Computed values

With r2SCAN+rVV10, we obtain for orthorhombic Pt$_2$Ba$_3$Sb$_3$ (Cmcm, no. 63) an electronic density of states at the Fermi level N(E$_F$) of 0.24 per eV per atom. Calculations on orthorhombic GaBa$_3$Ge$_3$ (Imm2, no. 44) with r2SCAN meta-GGA yield an average atomic basin volume of barium from Bader analysis of 30.7 Å^3, an average atomic basin volume of gallium from Bader analysis of 24.5 Å^3 and an average atomic basin volume of germanium from Bader analysis of 32.9 Å^3. With r2SCAN+rVV10, we obtain for monoclinic Sn$_2$MgNa$_2$Se$_6$ (C2/m, no. 12) an average atomic basin volume of sodium from Bader analysis of 9.7 Å^3, an average atomic basin volume of magnesium from Bader analysis of 6.1 Å^3, an average atomic basin volume of tin from Bader analysis of 16.4 Å^3 and an average atomic basin volume of selenium from Bader analysis of 35.9 Å^3. Calculations on the 121Sb Mössbauer spectrum of SrLa3Sb3 (P213) with r2SCAN+rVV10 yield a Sb Mössbauer shift δ (w.r.t. InSb) of 1.30 mm/s, a quadrupole coupling eQV_zz at the Sb site of -3.05 mm/s, an EFG V$_{zz}$ (Sb) of 6.96 ×10²¹ V/m² and an EFG asymmetry (Sb) of 0.14. Calculations on Zr4IrC2 (Cmcm) with r2SCAN meta-GGA yield a Zr 4d electron count per atom (filled states) of 2.9, a barycentre of the filled part of the Zr 4d band referenced to the Fermi energy of -2.45 eV, an Ir 5d electron count per atom (filled states) of 7.9, a barycentre of the filled part of the Ir 5d band referenced to the Fermi energy of -3.07 eV, a C 2p electron count per atom (filled states) of 3.3 and a barycentre of the filled part of the C 2p band referenced to the Fermi energy of -2.76 eV. With r2SCAN meta-GGA, we obtain for orthorhombic W$_3$V$_2$Ta$_3$ (Immm, no. 71) a maximum ρλ over the transport axes of 13.5 ×10⁻¹⁶ Ω m². With r2SCAN+rVV10, we obtain for monoclinic LiBrO$_3$ (P2$_1$, no. 4) an average electron effective mass of 5.40 m₀. With r2SCAN meta-GGA, we obtain for orthorhombic Zn$_3$AuHf (Pnma, no. 62) a Hf 5d contribution to N(E$_F$) in states per eV per Hf atom of 1.05, an Au 5d contribution to N(E$_F$) in states per eV per Au atom of 0.055 and a Zn 3d contribution to N(E$_F$) in states per eV per Zn atom of 0.009. Calculations on gamma-GeTe (Pnma) with r2SCAN with spin–orbit coupling yield a r2SCAN gap with SOC of 0.25 eV. In the lab, GeTe (amorphous) shows an optical gap of 0.7 eV (298 K, Tauc gap). Calculations on Ca2RhAg (P4/mmm) with r2SCAN meta-GGA yield an unscreened plasma frequency of 4.18 eV, an rms band velocity at the Fermi level of 7.58 ×10⁵ m/s, an interconnect figure of merit ρλ of 22.4 ×10⁻¹⁶ Ω m², a minimum plasma energy ħω_p of 3.93 eV, a max. plasma freq. of 4.64 eV and a resistivity × MFP along the best axis of 19.8 ×10⁻¹⁶ Ω m². With r2SCAN meta-GGA, we obtain for Y3Mg3PdAg2 (P-62m) a V/N of 22.9 Å^3/atom. With r2SCAN meta-GGA, we obtain for Ca3PdGa3Si2 (P-62m) an EFG V$_{zz}$ (Ca) of -0.72 ×10²¹ V/m², an EFG asymmetry (Ca) of 0.04, a modulus of the calcium nuclear quadrupole coupling e²Qq/h of 0.709 MHz, a highest pure quadrupole resonance frequency of calcium of 0.152 MHz, an EFG V$_{zz}$ (Pd) of 0.51 ×10²¹ V/m² and an EFG asymmetry (Pd) of 0.00. With r2SCAN meta-GGA, we obtain for orthorhombic Bi$_2$BrF$_5$ (Immm, no. 71) a ΔE$_{hull}$ of 34 meV atom⁻¹, a cohesive energy of the solid of 3.57 eV atom⁻¹, a mass per unit volume of 7.45 g/cm³ and a formation energy with SOC of -2.133 eV atom⁻¹. Calculations on orthorhombic HfBa$_2$F$_8$ (Pnma, no. 62) with r2SCAN meta-GGA yield an energy spacing of the two uppermost valence bands of 0.00 eV. With r2SCAN meta-GGA, we obtain for monoclinic GaMn$_{12}$La$_2$Ge$_{11}$ (Cm, no. 8) an average Bader charge of La of 1.38 e, an average Bader charge of Mn of 0.43 e, an average Bader charge of Ga of -0.18 e and an average Bader charge of Ge of -0.70 e. With r2SCAN meta-GGA, we obtain for monoclinic Ga$_3$V$_4$Hf$_2$N$_3$ (C2/c, no. 15) a V/N of 12.8 Å^3/atom. With r2SCAN+rVV10, we obtain for monoclinic C$_{12}$H$_{20}$Cl$_2$PtS$_2$ (P2$_1$/c, no. 14) a V/N of 9.8 Å^3/atom. Calculations on orthorhombic CuK$_3$H$_4$ (Pmmn, no. 59) with r2SCAN meta-GGA yield a V/N of 17.2 Å^3/atom. Calculations on monoclinic MoCr$_2$F$_8$ (C2/m, no. 12) with r2SCAN+U yield a stiffness coefficient c$_{11}$ of 138 GPa, a stiffness coefficient c$_{12}$ of 42.2 GPa, a stiffness coefficient c$_{13}$ of 45.5 GPa, a stiffness coefficient c$_{22}$ of 186 GPa, a stiffness coefficient c$_{23}$ of 45.3 GPa and a stiffness coefficient c$_{33}$ of 128 GPa. Calculations on monoclinic Ni$_5$V$_2$O$_{12}$H$_4$ (C2/m, no. 12) with r2SCAN+U yield a ΔE$_{hull}$ of 0.0 meV atom⁻¹ and a mass per unit volume of 4.52 g/cm³. With r2SCAN+rVV10, we obtain for tetragonal Ta$_2$S$_8$I (I422, no. 97) a real part ε$_1$ of the complex permittivity for 633 nm light of 10 and an absorptive part ε$_2$ of the complex permittivity for 633 nm light of 2.0. Calculations on Ra2ScNpO6 (Fm-3m) with r2SCAN meta-GGA yield a ΔE$_{hull}$ of 0.0 meV atom⁻¹, a cohesive energy of the solid of 6.24 eV atom⁻¹, a mass per unit volume of 8.75 g/cm³ and a formation energy with SOC of -3.422 eV atom⁻¹. Calculations on tetragonal Mn$_2$Rb$_3$Br$_7$ (I4/mmm, no. 139) with r2SCAN with spin–orbit coupling yield a magnetocrystalline anisotropy constant of -0.018 MJ/m³ and a magnetocrystalline anisotropy (MCA) of -0.021 meV per magnetic atom. Calculations on monoclinic VBa$_2$OF$_6$ (Cc, no. 9) with r2SCAN+U yield a magnetization of 0.076 T. Calculations on tetragonal SnCaRb$_2$O$_4$ (I$\bar{4}$, no. 82) with r2SCAN shifted to the HSE06 gap yield a static refractive index n(0) of 1.68, a high-frequency relative permittivity of 2.84, an index of refraction n for 589 nm light of 1.71, a long-wavelength birefringence of 0.026, a birefringence at 589 nm of 0.026 and a ν$_d$ of 33. Calculations on rhombohedral Ba$_2$KRbBr$_6$ (R3, no. 146) with r2SCAN with spin–orbit coupling yield a r2SCAN gap with SOC of 5.06 eV. With r2SCAN+rVV10, we obtain for monoclinic RhBrCl$_2$ (C2/m, no. 12) a ΔE$_{hull}$ of 1 meV atom⁻¹, a cohesive energy of the solid of 3.29 eV atom⁻¹ and a mass per unit volume of 4.56 g/cm³. With r2SCAN+rVV10, we obtain for monoclinic C$_{10}$H$_6$N$_2$O$_4$S$_2$ (P2$_1$/c, no. 14) a modulus of the sulfur nuclear quadrupole coupling e²Qq/h of 37.4 MHz and a highest pure quadrupole resonance frequency of sulfur of 20.6 MHz. Calculations on monoclinic C$_4$H$_6$O$_6$ (P2$_1$, no. 4) with r2SCAN+rVV10 yield a stiffness coefficient c$_{44}$ of 13.1 GPa, a stiffness coefficient c$_{55}$ of 18.4 GPa, a stiffness coefficient c$_{66}$ of 9.9 GPa, a stiffness coefficient c$_{15}$ of -7.3 GPa, a stiffness coefficient c$_{25}$ of -0.6 GPa and a stiffness coefficient c$_{35}$ of -25.1 GPa. With r2SCAN meta-GGA, we obtain for hexagonal MnNbAs (P$\bar{6}$2m, no. 189) a magnetization of 0.23 T and an electron spin polarisation at ε$_F$ of 23 %. Calculations on orthorhombic Fe$_2$YC$_2$ (Fddd, no. 70) with r2SCAN meta-GGA yield a stiffness coefficient c$_{11}$ of 319 GPa, a stiffness coefficient c$_{12}$ of 158 GPa, a stiffness coefficient c$_{13}$ of 213 GPa, a stiffness coefficient c$_{22}$ of 427 GPa, a stiffness coefficient c$_{23}$ of 146 GPa and a stiffness coefficient c$_{33}$ of 349 GPa. With r2SCAN+rVV10, we obtain for SrAgMnTe3 (P21/m) an EFG V$_{zz}$ (Ag) of 1.01 ×10²¹ V/m², an EFG asymmetry (Ag) of 0.54, an EFG V$_{zz}$ (Sr) of 2.35 ×10²¹ V/m², an EFG asymmetry (Sr) of 0.83, a modulus of the strontium nuclear quadrupole coupling e²Qq/h of 17.3 MHz and a highest pure quadrupole resonance frequency of strontium of 2.72 MHz.